{"formula": "CsKMnH₆", "sg": "F-43m", "case": "(110) face, 6.0 Å thin film", "xc": "GGA-PBEsol", "CBM depth below vacuum [eV]": 2.71}